Simulation summary

[r2SCAN] NaAl5Ti2O12 in Pbam: static dielectric constant ε_0 = 18.9
[r2SCAN] Bi4Si3O12 in I-43d: static dielectric constant ε_0 = 15.5; vs measured: static permittivity 13.3 (ceramic, at 15 GHz, sintered tape)
[r2SCAN] Li10Sc3TeBr17 in P1: static dielectric constant ε_0 = 11.7
[r2SCAN+D4] As2Te2S in R-3m: static dielectric constant ε_0 = 225.7
[r2SCAN] LiBF4 in Cmcm: static dielectric constant ε_0 = 4.8
[HSE06] La(HF2)3 in Pm-3: static dielectric constant ε_0 = 29.5
[r2SCAN+rVV10] RbMgHF2 in P4/mmm: static dielectric constant ε_0 = 6.7
[r2SCAN+rVV10] Rb2TeI2Cl4 in C2/m: static dielectric constant ε_0 = 9.5
[r2SCAN+rVV10] MgAl2SiAs4 in I-4: static dielectric constant ε_0 = 10.6
[r2SCAN] FeCo2P6 in Pnnm: static dielectric constant ε_0 = 32.0
[r2SCAN+rVV10] LaBi2O4Cl in P4/mmm: static dielectric constant ε_0 = 29.7
[r2SCAN] NaNdO2 in I41/amd: static dielectric constant ε_0 = 18.7
[r2SCAN] ordered Zr0.5Ti0.5O2 in P21212: static dielectric constant ε_0 = 73.3; vs measured: Zr0.5Ti0.5O2 (alpha-PbO2 type, Pbcn): static permittivity 42.4 (ceramic, at 8.3 GHz)
[r2SCAN] CaMg2GaN3 in Imm2: static dielectric constant ε_0 = 12.1
[r2SCAN+rVV10] KBeF3 in Pnma: static dielectric constant ε_0 = 4.6
[r2SCAN] K2SnAs2S6 in P-3: static dielectric constant ε_0 = 10.6
[r2SCAN] LiAl(CN2)2 in C2/c: static dielectric constant ε_0 = 10.0
[r2SCAN] CuBe2GaS4 in I-42m: static dielectric constant ε_0 = 8.4
[HSE06] Tl2BaSrF6 in P4mm: static dielectric constant ε_0 = 9.3
[r2SCAN] ferroelectric perovskite CdTiO3 in Pna21: static dielectric constant ε_0 = 109.6; vs measured: CdTiO3 (phase not stated): static permittivity 200 (293 K)
[r2SCAN+rVV10] Bi2GeTe4 in P-3m1: static dielectric constant ε_0 = 217.1
[r2SCAN] Zr2N2S in P63/mmc: static dielectric constant ε_0 = 21.7
[r2SCAN] LiCdVO4 in Cmcm: static dielectric constant ε_0 = 9.2
[r2SCAN] cubic BaF2 in Fm-3m: static dielectric constant ε_0 = 7.7; vs measured: static permittivity 7.33 (cubic, at 2 MHz)
[r2SCAN+rVV10] BeAlF5 in Cc: static dielectric constant ε_0 = 4.2
[r2SCAN] La2O2Se in P-3m1: static dielectric constant ε_0 = 16.1
[r2SCAN+rVV10] KGeI3 in Pnma: static dielectric constant ε_0 = 52.1
[HSE06] Hg2Ge2O5 in C2/m: static dielectric constant ε_0 = 11.6
[r2SCAN] LiNO3 in R-3c: static dielectric constant ε_0 = 6.8
[r2SCAN] SrAlTcO6 in P312: static dielectric constant ε_0 = 21.8
[r2SCAN+rVV10] AgI in P63/mmc: static dielectric constant ε_0 = 16.0; vs measured: AgI (sphalerite, F-43m): static permittivity 10
[r2SCAN] NaBrO2 in C2/c: static dielectric constant ε_0 = 5.2